Calculated properties

| Compound | Space group | Case | Method | Remark | Result |
|---|---|---|---|---|---|
| antiperovskite InSc3N | Pm-3m | hydrogen interstitial | r2SCAN meta-GGA | - | binding energy E_b of one inserted H atom -0.30 eV; volume change on inserting one H atom 1.0 Å3; change in total magnetic moment of the cell on adding one H atom 0.00 μ_B |
| Ga2HgTi | P4/mmm | hydrogen interstitial | r2SCAN meta-GGA | - | binding energy E_b of one inserted H atom -0.85 eV; volume change on inserting one H atom 3.9 Å3; change in total magnetic moment of the cell on adding one H atom 0.04 μ_B |
| AlCeCaSiO6 | R3 | hydrogen interstitial | r2SCAN+U | may include the filling of a band | binding energy E_b of one inserted H atom -3.79 eV |
| La2Mg16Al | R3m | interstitial H | r2SCAN meta-GGA | - | binding energy E_b of one inserted H atom 0.12 eV; volume change on inserting one H atom -1.9 Å3; change in total magnetic moment of the cell on adding one H atom 0.00 μ_B |
| Fe6SnSi | P4/mmm | interstitial H | r2SCAN meta-GGA | in a cell of 16 atoms | binding energy E_b of one inserted H atom -0.53 eV; volume change on inserting one H atom 2.3 Å3 |
| TmNi2P2 | I4/mmm | interstitial H | r2SCAN meta-GGA | 4f moments left out | binding energy E_b of one inserted H atom -1.27 eV; volume change on inserting one H atom 4.0 Å3; change in total magnetic moment of the cell on adding one H atom 0.00 μ_B |
| YCaSbTe | P4/mmm | hydrogen interstitial | r2SCAN+rVV10 | - | binding energy E_b of one inserted H atom -0.99 eV; volume change on inserting one H atom 0.0 Å3 |
| Be2MnP2 | Pnnm | hydrogen interstitial | r2SCAN meta-GGA | - | binding energy E_b of one inserted H atom -1.38 eV; volume change on inserting one H atom 2.8 Å3; change in total magnetic moment of the cell on adding one H atom 0.22 μ_B |
| PtSnTe | Pbca | interstitial H | r2SCAN meta-GGA | - | binding energy E_b of one inserted H atom -0.84 eV; volume change on inserting one H atom 8.0 Å3; change in total magnetic moment of the cell on adding one H atom 0.00 μ_B |
| Pd13MgCa2Si2 | P4/mmm | hydrogen interstitial | r2SCAN meta-GGA | - | binding energy E_b of one inserted H atom 0.57 eV; volume change on inserting one H atom 2.1 Å3; change in total magnetic moment of the cell on adding one H atom 0.00 μ_B |
| OsW8Si18 | I4/mmm | hydrogen interstitial | r2SCAN meta-GGA | - | binding energy E_b of one inserted H atom -1.81 eV; volume change on inserting one H atom 3.6 Å3; change in total magnetic moment of the cell on adding one H atom 0.00 μ_B |
| Ni | Fm-3m | interstitial H | r2SCAN meta-GGA | - | binding energy E_b of one inserted H atom -0.22 eV; volume change on inserting one H atom 2.1 Å3; change in total magnetic moment of the cell on adding one H atom -0.63 μ_B; decrease in total magnetic moment on adding one H atom 0.63 μ_B |
| Fe5CoGa2 | P4/mmm | interstitial H | r2SCAN meta-GGA | - | binding energy E_b of one inserted H atom -0.03 eV; volume change on inserting one H atom 2.4 Å3; change in total magnetic moment of the cell on adding one H atom 0.34 μ_B; decrease in total magnetic moment on adding one H atom -0.34 μ_B |
| YCoNi4 | Cmmm | interstitial H | r2SCAN meta-GGA | - | binding energy E_b of one inserted H atom 0.09 eV; volume change on inserting one H atom 3.3 Å3; change in total magnetic moment of the cell on adding one H atom -0.19 μ_B; decrease in total magnetic moment on adding one H atom 0.19 μ_B |
| CaNi4As2 | P42/mnm | interstitial H | r2SCAN meta-GGA | in a cell of 28 atoms | binding energy E_b of one inserted H atom 0.06 eV; volume change on inserting one H atom 3.7 Å3 |
| Ga9Mg3As11 | R3m | hydrogen interstitial | r2SCAN meta-GGA | - | binding energy E_b of one inserted H atom -0.87 eV; volume change on inserting one H atom -7.1 Å3; change in total magnetic moment of the cell on adding one H atom 0.00 μ_B |